First-principles data

gray antimony (Sb), neutral Sb self-interstitial (Sbᵢ), 32-atom cell, from the pure elements / vdW-DF (remark: doubtful: it includes the strain energy of another functional's geometry) / E_f 4.61 eV
In₃Ga₂AlP₆ (P3m1, #156), neutral Ga antisite on the In site (Ga(In)) (site 3 of 3), 36-atom cell, from the pure elements / PBE / E_f -0.47 eV
YLuTa₂O₈ (P2, #3), neutral Li interstitial (Liᵢ), 24-atom cell, from the pure elements / r²SCAN (remark: doubtful: it includes the strain energy of another functional's geometry) / E_f 0.67 eV
ordered Hf₀.₂Zr₀.₈O₂ (I4/m, #87), neutral Hf antisite on the Zr site (Hf(Zr)), 45-atom cell, from the pure elements / optB88-vdW (remark: doubtful: it includes the strain energy of another functional's geometry) / E_f -0.24 eV
BaSrNb₂O₆ (P4/mmm, #123), neutral H interstitial (Hᵢ), 30-atom cell, from the pure elements / SevenNet-0 (machine-learned potential) / E_f 1.02 eV
gallium phosphide, neutral missing Ga atom (v(Ga)), 32-atom cell, Ga-rich / LDA / E_f 4.46 eV
HfCoNiSi₂ (I4̄m2, #119), neutral Si antisite on the Ni site (Si(Ni)), 25-atom cell, from the pure elements / MACE-MPA-0 (machine-learned potential) / E_f 1.65 eV
Mg4Zn3O7 (C2/m), neutral O vacancy (site 4 of 4), 56-atom cell, from the pure elements / PBEsol+D3(BJ) (remark: doubtful: it includes the strain energy of another functional's geometry) / E_f 5.41 eV